{"formula": "Ta2O3(SeO3)2", "sg": "P21/c", "xc": "r²SCAN shifted to the HSE06 gap", "refractive index at 589 nm (along b)": 2.03, "refractive index at 589 nm (along a)": 2.04, "refractive index at 589 nm (perpendicular to the ab plane)": 2.06}
{"formula": "Ce₂Te₇O₁₇Cl₂", "sg": "P2/c", "xc": "r²SCAN shifted to the HSE06 gap", "refractive index at 589 nm (nearly perpendicular to the bc plane)": 2.16, "refractive index at 589 nm (along b)": 2.21, "refractive index at 589 nm (at 3° from c)": 2.23}
{"formula": "NiZnCaF₆", "sg": "P4₂nm", "xc": "r²SCAN+U shifted to the HSE06 gap", "refractive index at 589 nm (across c)": 1.49, "refractive index at 589 nm (along c)": 1.52}
{"formula": "Na5Tm4Si4O16F", "sg": "I-4", "xc": "r²SCAN shifted to the HSE06 gap", "refractive index at 589 nm (across c)": 1.71, "refractive index at 589 nm (along c)": 1.70}
{"formula": "C₂₈H₂₄N₆", "sg": "P1̄", "xc": "r²SCAN+rVV10 shifted to the HSE06 gap", "refractive index at 589 nm (at 65° from c)": 1.63, "refractive index at 589 nm (at 33° from a)": 1.90, "refractive index at 589 nm (at 27° from b)": 2.19}
{"formula": "KBiTe2", "sg": "R-3m", "xc": "r²SCAN shifted to the HSE06 gap + SOC", "refractive index at 589 nm (across c)": 4.00, "refractive index at 589 nm (along c)": 3.88}
{"formula": "MnCaGe₂O₇", "sg": "C2", "xc": "r²SCAN+U shifted to the HSE06 gap", "refractive index at 589 nm (at 38° from a)": 2.06, "refractive index at 589 nm (at 47° from c)": 2.14, "refractive index at 589 nm (along b)": 2.15}
{"formula": "PaAg₂K₂Se₄", "sg": "C2/m", "xc": "r²SCAN+rVV10 shifted to the HSE06 gap", "refractive index at 589 nm (nearly perpendicular to the ab plane)": 2.38, "refractive index at 589 nm (at 6° from b)": 2.51, "refractive index at 589 nm (at 8° from a)": 2.56}
{"formula": "Sc₂(SeO₃)₃·3H₂O", "sg": "R3c", "xc": "r²SCAN shifted to the HSE06 gap", "refractive index at 589 nm (across c)": 1.73, "refractive index at 589 nm (along c)": 1.81}
{"formula": "Rb2KCuO2", "sg": "Pnnm", "xc": "r²SCAN shifted to the HSE06 gap", "refractive index at 589 nm (along a)": 1.82, "refractive index at 589 nm (along b)": 1.87, "refractive index at 589 nm (along c)": 1.84}
{"formula": "Lu₄Ba₃O₉", "sg": "R3", "xc": "r²SCAN shifted to the HSE06 gap", "refractive index at 589 nm (across c)": 1.99, "refractive index at 589 nm (along c)": 2.02}
{"formula": "MgPtCm₂O₆", "sg": "P2₁/c", "xc": "r²SCAN shifted to the HSE06 gap", "refractive index at 589 nm (at 54° from c)": 2.28, "refractive index at 589 nm (at 19° from a)": 2.31, "refractive index at 589 nm (along b)": 2.32}